- gas-phase reaction [CoBr2]2 → 2 CoBr2: a collision-limit estimate on PBE0-D3(BJ) (remark: not checked against measurements; a ground state's spin is unsure) log10 of an upper bound on the high-pressure rate constant in s⁻¹ (200 °C) 3.4, log10 of an upper bound on the high-pressure rate constant in s⁻¹ (300 °C) 5.9, log10 of an upper bound on the high-pressure rate constant in s⁻¹ (400 °C) 7.7
- gas-phase reaction PH2(NMe2) → PH2 + NMe2: a collision-limit estimate on ωB97M-V//PBE0-D3(BJ) (remark: not checked against measurements) log10 of an upper bound on the high-pressure rate constant in s⁻¹ (200 °C) -12.2, log10 of an upper bound on the high-pressure rate constant in s⁻¹ (300 °C) -6.8, log10 of an upper bound on the high-pressure rate constant in s⁻¹ (400 °C) -3.1
- gas-phase reaction As(NMe2)3 → As(NMe2)2 + NMe2: a collision-limit estimate on ωB97M-V//PBE0-D3(BJ) (remark: not checked against measurements) log10 of an upper bound on the high-pressure rate constant in s⁻¹ (200 °C) -5.7, log10 of an upper bound on the high-pressure rate constant in s⁻¹ (300 °C) -1.1, log10 of an upper bound on the high-pressure rate constant in s⁻¹ (400 °C) 2.0
- gas-phase reaction NH2Cl → NH2 + Cl: a collision-limit estimate on r²SCAN-D4//PBE0-D3(BJ) (remark: not checked against measurements) log10 of an upper bound on the high-pressure rate constant in s⁻¹ (200 °C) -10.5, log10 of an upper bound on the high-pressure rate constant in s⁻¹ (300 °C) -5.8, log10 of an upper bound on the high-pressure rate constant in s⁻¹ (400 °C) -2.5
- gas-phase reaction La(nPr)3 → La(nPr)2 + nPr: a collision-limit estimate on CCSD(T)//PBE0-D3(BJ) (remark: not checked against measurements) log10 of an upper bound on the high-pressure rate constant in s⁻¹ (200 °C) -9.1, log10 of an upper bound on the high-pressure rate constant in s⁻¹ (300 °C) -3.8, log10 of an upper bound on the high-pressure rate constant in s⁻¹ (400 °C) -0.1
- gas-phase reaction Zr(NH2)3(NMe2) → Zr(NH2)2(NMe2) + NH2: a collision-limit estimate on ωB97M(2)//PBE0-D3(BJ) (remark: not checked against measurements) log10 of an upper bound on the high-pressure rate constant in s⁻¹ (200 °C) -27.9, log10 of an upper bound on the high-pressure rate constant in s⁻¹ (300 °C) -19.9, log10 of an upper bound on the high-pressure rate constant in s⁻¹ (400 °C) -14.4
- gas-phase reaction ReO3(OH) → ReO3 + OH: a collision-limit estimate on r²SCAN-D4//PBE0-D3(BJ) (remark: not checked against measurements) log10 of an upper bound on the high-pressure rate constant in s⁻¹ (200 °C) -31.9, log10 of an upper bound on the high-pressure rate constant in s⁻¹ (300 °C) -23.2, log10 of an upper bound on the high-pressure rate constant in s⁻¹ (400 °C) -17.2
- gas-phase reaction Mo(iPr)F5 → MoF5 + iPr: a collision-limit estimate on CCSD(T)//PBE0-D3(BJ) (remark: not checked against measurements) log10 of an upper bound on the high-pressure rate constant in s⁻¹ (200 °C) 7.0, log10 of an upper bound on the high-pressure rate constant in s⁻¹ (300 °C) 9.3, log10 of an upper bound on the high-pressure rate constant in s⁻¹ (400 °C) 10.9
- gas-phase reaction Hf(MeCp)H3 → Hf(MeCp)H2 + H: a collision-limit estimate on CCSD(T)//PBE0-D3(BJ) (remark: not checked against measurements) log10 of an upper bound on the high-pressure rate constant in s⁻¹ (200 °C) -19.3, log10 of an upper bound on the high-pressure rate constant in s⁻¹ (300 °C) -12.9, log10 of an upper bound on the high-pressure rate constant in s⁻¹ (400 °C) -8.4
- gas-phase reaction SbH2(NEt2) → SbH2 + NEt2: a collision-limit estimate on PBE0-D3(BJ) (remark: not checked against measurements) log10 of an upper bound on the high-pressure rate constant in s⁻¹ (200 °C) -2.0, log10 of an upper bound on the high-pressure rate constant in s⁻¹ (300 °C) 1.6, log10 of an upper bound on the high-pressure rate constant in s⁻¹ (400 °C) 4.0
- gas-phase reaction RhCp(CO)(PMe3) → RhCp(CO) + PMe3: a collision-limit estimate on CCSD(T)//PBE0-D3(BJ) (remark: not checked against measurements; a ground state's spin is unsure) log10 of an upper bound on the high-pressure rate constant in s⁻¹ (200 °C) -9.6, log10 of an upper bound on the high-pressure rate constant in s⁻¹ (300 °C) -4.6, log10 of an upper bound on the high-pressure rate constant in s⁻¹ (400 °C) -1.1
- gas-phase reaction GeF4(thf) → GeF4 + THF, thf: tetrahydrofuran: a collision-limit estimate on CCSD(T)//PBE0-D3(BJ) (remark: not checked against measurements) log10 of an upper bound on the high-pressure rate constant in s⁻¹ (200 °C) 11.8, log10 of an upper bound on the high-pressure rate constant in s⁻¹ (300 °C) 12.9